Calculations on a Ga atom (neighbours O at 1.89, 1.94, 1.97 and 2.00 Å; H at 1.59 Å; nearest metal Ga at 2.79 Å; 1.59 Å from the defect) at interstitial H (charge -1; as H on metal; nearest metals Ga at 1.6 Å, Zn at 1.8 Å, Ga at 2.9 Å, In at 3.0 Å and Ga at 3.2 Å) in amorphous-phase InGaZnO₄ with LAK on r2SCAN geometries (remark: such values missed their lab check; a learned potential made the glass; usually not the lowest form at this charge) yield a ⁷¹Ga quadrupole coupling C_Q (eQV_zz/h) of 24.1 MHz and a η (EFG) of 0.67.